Computed values

According to DFT (PBEsol), orthorhombic Ti<sub>5</sub>Co<sub>2</sub>AuC<sub>5</sub> (Pmma, #51) (remark: the magnetic order is undecided) has a net spin moment of 0.21 μB per atom.

At the r2SCAN+rVV10 level, trigonal TiAuP (P3, #143) shows a net spin moment of 0.00 μB per atom.